DFT results

At the r²SCAN with semicore states level, an In atom (bonded to 6 O at 2.03 to 2.52 Å) in amorphous In-Zn-O with In:Zn = 5:1 (quenched structure 6, no defects) (remark: such values missed their lab check, which had only other elements; a learned potential made the glass) shows a ¹¹⁵In C_Q of -181 MHz.
At the DFT-r2SCAN level, near-interfacial N_i defect in an a-Al₂O₃/a-InGaZnO₄ stack (1.1 Å into the amorphous InGaZnO4 from interface 1, bonded to 1 Ga + 2 O at charge +3, bonded to 1 Al + 1 Ga + 1 O + 1 Zn at charge -1, Fermi level at the VBM of amorphous InGaZnO4, against N2 molecules) (remark: one site in one model; not converged with the cell's size; not checked against measurements) shows an E^f (q = +3) of -0.35 eV.
At the r²SCAN+rVV10 on rev-vdW-DF2 geometries level, an ordered monolayer of the amine C12H27N (R-NH2 → RNH2*, R = dodecyl) on clean silver (111) surface (packing density 4.63 molecules/nm², 1 per supercell) (remark: not checked against measurements) shows a monolayer formation energy per molecule from the uncoated substrate and the vapor (negative values favorable) of -1.48 eV and a φ (uncoated substrate) of 4.53 eV.
At the r²SCAN with half a core hole level, an O atom (neighbours Zn at 2.00 Å (which has 4 O), In at 2.08 Å (5 O), In at 2.23 Å (6 O), In at 2.27 Å (6 O)) in amorphous mixed oxide of indium, gallium and zinc in the atomic proportions 3:2:1 (defect-free, melt-quenched sample 7, broadened by 1 eV, energy scale aligned to the experimental peak of ZnO) (remark: not checked against measurements; a learned potential made the glass) shows an absolute height of the 1st of 4 peaks in the oxygen K-edge absorption spectrum of 1.24 Mb, a peak absorption cross section at the oxygen K edge (2nd peak out of 4) of 0.82 Mb, a σ_peak (O K-edge XAS, peak 3 of 4) of 0.84 Mb and an oxygen K-edge X-ray absorption cross section at peak 4 of 4 of 0.53 Mb.
According to PBE0-D3(BJ)/SMD//B3LYP-D4, the aqueous cleavage of the Ge-Ge bond of Ge(OH)-Ge at a corner of a ten-atom cage cut from germanium and capped with H, as on a (111) face (a cluster model of germanium) by OH⁻ (3 further explicit waters, etchant at 1 mol/L, direct path with no adduct) (remark: this method missed its lab check) has a Gibbs free energy of the reactant complex relative to the separated reactants at 25 °C of 8.6 kJ/mol, a relative free energy of the post-cleavage intermediate carrying a new group on its center (25 °C, sum of isolated reactants set to zero) of 61.2 kJ/mol, a TS2 free energy referenced to the free reactants (H-transfer step, T = 25 °C) of 92.5 kJ/mol and a relative free energy of the product complex (PC) at 25 °C, with the sum of the isolated reactants set to zero of 42.1 kJ/mol.
According to r²SCAN molecular dynamics, the recoil ejection of F from the surface of Si(110) with singly terminated top-layer atoms (9.6 per nm² carrying F instead of H, any others keeping H) (single trajectory, F bonded to 1 surface Si atom and 0.05 Å lower than the highest atom, given 7.238 eV of kinetic energy along the outward normal, 1.25 nm² supercell, T = 0 K) has a peak restoring force on F of 3.95 eV/Å, an outward normal displacement of F at peak force of 0.54 Å, an angle between the flight direction and the surface normal as the F comes clear of 38 °, a kinetic energy of F parallel to the surface at the moment of escape of 0.28 eV, a slab kinetic energy at the moment of F escape of 0.37 eV and a maximum atomic displacement in the slab as the F atom clears the surface of 0.60 Å.
According to DFT-HSE06, the Sr_Hf defect in HfZrO₄ [P1̄] (ordered alloy) (remark: a further charge may be stable) has a minimum stable charge q_min of -2 e.
According to HSE06-D3(BJ)//r²SCAN+rVV10, the ligand transfer F* + B(CH3)3 → CH3* + BF(CH3)2, which hands CH3 to a top Al atom (originally bonded to 5 F) on (112̄0)-oriented α-AlF₃ (1.39 nm² slab cell) (remark: r2SCAN+rVV10 missed its lab check on barriers; a more strongly bound state lies off this path) has an overall energy barrier, desorption included (largest energy rise from any state to any later state) of 0.76 eV.
According to HSE06 ΔSCF on r²SCAN+rVV10 geometries, an N atom (in C8H19HfN2; bonded to 2 C and Hf; accepting an H bond from O) of the adsorbed product of the step O-Hf(NEt2)3* → O-Hf(NEt2)(NEtCHMe)* + HNEt2 (earlier: Hf(NEt2)4 binds at O-H and loses NEt2 as HNEt2) on (101)-oriented α-cristobalite SiO₂ with a single-silanol surface concentration of 4.9 × 10¹⁴ cm⁻² (adsorption density 0.61 nm⁻²) (remark: not checked against measurements; the product may have lower forms) has a ΔEB(N 1s) vs. N bonded to 2 C and Hf in gas-phase Hf[N(C2H5)2]4 of 0.40 eV.
According to r²SCAN+rVV10, the band of the torsion of CH3 bonded to N (one mode per cell) at the reacting site after the step SiMe3(NMe2) → SiMe3* + NMe2* on Mo(110)-(2×1)-O with O in threefold hollows at half-monolayer coverage (1.1 nm² per periodic cell) (remark: not checked against measurements; the product may have lower forms) has a per-cell infrared absorption intensity for light polarized normal to the surface of 0.1 km/mol.
At the DFT-HSE06 level, interstitial Mo in trigonal Te [P3121] (remark: an unsure finite-size correction; a lower state may be missing; spin-orbit coupling matters here, and is left out; less sure for a partly filled d or f shell; a charge may not be stable; this method missed its lab check) shows a charge-state transition level (+2/+1) under the CBM of 0.36 eV and a charge-state transition level (+1/0) under the CBM of 0.24 eV.
At the DFT-r2SCAN level, the Ta_Si defect in zircon-type ZrSiO₄ shows a net atomic charge of Ta from Bader analysis, defect charge state +1 of 2.85 e, a net atomic charge of Ta from Bader analysis, defect charge state 0 of 2.45 e, a net atomic charge of Ta from Bader analysis, defect charge state -2 of 1.99 e and a net atomic charge of Ta from Bader analysis, defect charge state -3 of 1.78 e.
At the r²SCAN+rVV10 level, perovskite-type BaTiO₃ co-doped on the Ba sublattice with 1 Bi and 1 Li per 8 formula units (lowest in energy of the arrangements tried, relaxed to σij = 0, P4mm space group) (remark: not checked against measurements) shows a calculated electronic band gap of 2.28 eV.
According to DFT-r2SCAN, interstitial P in zinc-blende InP [F-43m] (charge +1, Cs symmetry, atom: the defect's P, with 2 P and 1 In as neighbours) has an Einstein frequency along the stiffest axis (all other atoms fixed) of 333 1/cm, a ν̃_E (intermediate-stiffness axis, all other atoms fixed) of 320 1/cm and a single-atom vibrational frequency in the softest direction with all other atoms frozen of 259 1/cm.
According to DD-PBE0 on HSE06 geometries, an Oᵢ-Oᵢ pair in bixbyite Y₂O₃ (charge -1, spin 1/2, about C1 symmetry, nucleus: O with 1 O at 1.46 Å and 3 Y at 2.29 to 2.40 Å, part of the defect, 4.46 Å from the atom with the most spin) (remark: this charge is never the stable one) has an isotropic ¹⁷O hyperfine constant A_iso of -1.25 MHz, an A_dip(¹⁷O) (A∥ = A_iso + 2A_dip) of -0.49 MHz, a ¹⁷O nuclear quadrupole coupling e²Qq/h of -18.7 MHz and a net spin within the atom's Voronoi cell of 0.002 electrons.
According to PBEsol on HSE06 geometries, a F_O-Si_Hf pair in tetragonal HfSiO₄ [I4₁/amd] (charge 0, spin 1/2, about C1 symmetry, nucleus: O with 2 Si at 1.66 to 1.74 Å and 1 Hf at 2.35 Å, 1.74 Å from the atom with the most spin) has an isotropic ¹⁷O hyperfine constant A_iso of -76.8 MHz, an A_dip(¹⁷O) (A∥ = A_iso + 2A_dip) of -7.95 MHz, a ¹⁷O nuclear quadrupole coupling e²Qq/h of -4.66 MHz and a net spin within the atom's Voronoi cell of 0.054 electrons.